First-principles data

Y4Se3S2 (C2/m) by r2SCAN+rVV10 => resistivity times mean free path along worst axis 32.2 ×10⁻¹⁶ Ω m²
Pu2NpY3N6 (C2/m) by r²SCAN => resistivity times mean free path along worst axis 328 ×10⁻¹⁶ Ω m²
Ru6V3Nb (P21/m) by r²SCAN => resistivity times mean free path along worst axis 32.6 ×10⁻¹⁶ Ω m²
Sn6SbTe3Se2 (C2/m) by r2SCAN+rVV10 => resistivity times mean free path along worst axis 31.7 ×10⁻¹⁶ Ω m²